Task: estimate the PBEsol result for orthorhombic RbKAgSb in Ama2, #40.
Answer: hole effective mass (harmonic mean over directions) 1.644 m₀, G_VRH 8.52 GPa, Young's modulus E in the Hill approximation 22.12 GPa, maximum zone-centre vibrational frequency of the computational cell 194.9 1/cm, energy of mixing ΔE_mix (reference states: Rb₂AgSb and K₂AgSb, both in space group Cmcm) 4.381 meV/atom and Poisson's ratio (Voigt–Reuss–Hill average) 0.298

Q: What does GLLB-SC give for trigonal BeZn₂SeTe₂ in P3m1, #156?
A: The hole effective mass (harmonic mean over directions) is 0.272 m₀.